DFT results

According to scalar-relativistic r²SCAN, the Ru + W system (two neutral atoms in free space) (lowest electronic state found) has a highest occupied orbital energy (1.4 Å apart) of -3.70 eV, a highest occupied orbital energy (1.5 Å apart) of -3.72 eV, a highest occupied orbital energy (1.6 Å apart) of -3.75 eV, a highest occupied orbital energy (1.8 Å apart) of -2.88 eV and a highest occupied orbital energy (2 Å apart) of -3.18 eV.
According to scalar-relativistic r²SCAN, an isolated pair of neutral Sc and Cs atoms (lowest electronic state found) has a highest occupied orbital energy (0.6 Å apart) of -1.52 eV, a highest occupied orbital energy (0.7 Å apart) of -3.37 eV, a highest occupied orbital energy (0.8 Å apart) of -3.82 eV, a highest occupied orbital energy (0.9 Å apart) of -3.92 eV, a highest occupied orbital energy (1 Å apart) of -3.78 eV and a highest occupied orbital energy (1.1 Å apart) of -3.48 eV.
According to scalar-relativistic r²SCAN, the Ni + Hg system (two neutral atoms in free space) (lowest electronic state found) has a highest occupied orbital energy (2.4 Å apart) of -4.17 eV.
According to scalar-relativistic r²SCAN, an isolated pair of neutral Mg and Kr atoms (lowest electronic state found) has a highest occupied orbital energy (1.1 Å apart) of -3.44 eV, a highest occupied orbital energy (1.2 Å apart) of -3.55 eV, a highest occupied orbital energy (1.3 Å apart) of -3.59 eV, a highest occupied orbital energy (1.4 Å apart) of -3.60 eV, a highest occupied orbital energy (1.5 Å apart) of -3.59 eV and a highest occupied orbital energy (1.6 Å apart) of -3.58 eV.
According to scalar-relativistic r²SCAN, the Se + Bi system (two neutral atoms in free space) (lowest electronic state found) has a highest occupied orbital energy (0.35 Å apart) of -4.09 eV, a highest occupied orbital energy (0.4 Å apart) of -3.38 eV, a highest occupied orbital energy (0.45 Å apart) of -3.24 eV, a highest occupied orbital energy (0.5 Å apart) of -2.93 eV, a highest occupied orbital energy (0.6 Å apart) of -3.14 eV and a highest occupied orbital energy (0.7 Å apart) of -2.73 eV.
At the scalar-relativistic r²SCAN level, the Cr + Cs system (two neutral atoms in free space) (lowest electronic state found) shows a highest occupied orbital energy (1.3 Å apart) of -3.16 eV, a highest occupied orbital energy (1.4 Å apart) of -2.92 eV, a highest occupied orbital energy (1.5 Å apart) of -2.62 eV, a highest occupied orbital energy (1.6 Å apart) of -2.43 eV, a highest occupied orbital energy (1.8 Å apart) of -2.78 eV and a highest occupied orbital energy (2 Å apart) of -3.11 eV.
According to scalar-relativistic r²SCAN, the Kr + W system (two neutral atoms in free space) (lowest electronic state found) has a highest occupied orbital energy (1.4 Å apart) of -4.17 eV, a highest occupied orbital energy (1.5 Å apart) of -4.14 eV, a highest occupied orbital energy (1.6 Å apart) of -4.17 eV, a highest occupied orbital energy (1.8 Å apart) of -3.94 eV, a highest occupied orbital energy (2 Å apart) of -3.71 eV and a highest occupied orbital energy (2.2 Å apart) of -3.07 eV.
According to scalar-relativistic r²SCAN, the Kr + Re system (two neutral atoms in free space) (lowest electronic state found) has a highest occupied orbital energy (0.8 Å apart) of -4.68 eV, a highest occupied orbital energy (0.9 Å apart) of -4.63 eV, a highest occupied orbital energy (1 Å apart) of -5.06 eV, a highest occupied orbital energy (1.1 Å apart) of -4.31 eV, a highest occupied orbital energy (1.2 Å apart) of -4.14 eV and a highest occupied orbital energy (1.3 Å apart) of -4.13 eV.
According to scalar-relativistic r²SCAN, the Zn + Rh system (two neutral atoms in free space) (lowest electronic state found) has a highest occupied orbital energy (0.7 Å apart) of -4.80 eV, a highest occupied orbital energy (0.8 Å apart) of -4.81 eV, a highest occupied orbital energy (0.9 Å apart) of -4.65 eV, a highest occupied orbital energy (1 Å apart) of -4.45 eV, a highest occupied orbital energy (1.1 Å apart) of -4.29 eV and a highest occupied orbital energy (1.2 Å apart) of -4.14 eV.
At the scalar-relativistic r²SCAN level, the Ca + Ta system (two neutral atoms in free space) (lowest electronic state found) shows a highest occupied orbital energy (0.7 Å apart) of -5.36 eV, a highest occupied orbital energy (0.8 Å apart) of -4.73 eV, a highest occupied orbital energy (0.9 Å apart) of -5.18 eV, a highest occupied orbital energy (1 Å apart) of -4.37 eV, a highest occupied orbital energy (1.1 Å apart) of -4.49 eV and a highest occupied orbital energy (1.2 Å apart) of -3.53 eV.
At the scalar-relativistic r²SCAN level, the Pd + Cd system (two neutral atoms in free space) (lowest electronic state found) shows a highest occupied orbital energy (1.4 Å apart) of -4.14 eV, a highest occupied orbital energy (1.5 Å apart) of -4.15 eV, a highest occupied orbital energy (1.6 Å apart) of -4.33 eV, a highest occupied orbital energy (1.8 Å apart) of -4.65 eV, a highest occupied orbital energy (2 Å apart) of -4.69 eV and a highest occupied orbital energy (2.2 Å apart) of -4.61 eV.
At the scalar-relativistic r²SCAN level, the S + Co system (two neutral atoms in free space) (lowest electronic state found) shows a highest occupied orbital energy (1.1 Å apart) of -5.23 eV, a highest occupied orbital energy (1.2 Å apart) of -4.91 eV, a highest occupied orbital energy (1.3 Å apart) of -5.32 eV, a highest occupied orbital energy (1.4 Å apart) of -5.56 eV, a highest occupied orbital energy (1.5 Å apart) of -5.56 eV and a highest occupied orbital energy (1.6 Å apart) of -5.55 eV.
At the scalar-relativistic r²SCAN level, an isolated pair of neutral Fe and Lu atoms (lowest electronic state found) shows a highest occupied orbital energy (0.3 Å apart) of -5.47 eV, a highest occupied orbital energy (0.35 Å apart) of -5.65 eV, a highest occupied orbital energy (0.4 Å apart) of -5.38 eV, a highest occupied orbital energy (0.45 Å apart) of -4.07 eV, a highest occupied orbital energy (0.5 Å apart) of -4.07 eV and a highest occupied orbital energy (0.6 Å apart) of -3.34 eV.
At the scalar-relativistic r²SCAN level, the Ga + Hf system (two neutral atoms in free space) (lowest electronic state found) shows a highest occupied orbital energy (0.8 Å apart) of -3.86 eV, a highest occupied orbital energy (0.9 Å apart) of -3.85 eV, a highest occupied orbital energy (1 Å apart) of -4.26 eV, a highest occupied orbital energy (1.1 Å apart) of -4.09 eV, a highest occupied orbital energy (1.2 Å apart) of -3.73 eV and a highest occupied orbital energy (1.3 Å apart) of -4.29 eV.
At the scalar-relativistic r²SCAN level, an isolated pair of neutral Na and Ni atoms (lowest electronic state found) shows a highest occupied orbital energy (1.6 Å apart) of -3.54 eV, a highest occupied orbital energy (1.8 Å apart) of -3.36 eV, a highest occupied orbital energy (2 Å apart) of -3.12 eV and a highest occupied orbital energy (2.2 Å apart) of -2.85 eV.
According to scalar-relativistic r²SCAN, the Mg + Te system (two neutral atoms in free space) (lowest electronic state found) has a highest occupied orbital energy (0.6 Å apart) of -2.87 eV, a highest occupied orbital energy (0.7 Å apart) of -5.19 eV, a highest occupied orbital energy (0.8 Å apart) of -6.05 eV, a highest occupied orbital energy (0.9 Å apart) of -6.17 eV, a highest occupied orbital energy (1 Å apart) of -6.22 eV and a highest occupied orbital energy (1.1 Å apart) of -6.20 eV.